DFT results

TaCo4Al3 (space group I4/mmm) by PET-OMat-S (machine-learned potential) (remark: without LO-TO splitting) => ω_max(Γ) 362 cm-1